Simulation summary

## Pb7Si2C3 in P3m1
LAK results
density of states within about 0.4 eV of the Fermi energy: 0.406 states/eV per atom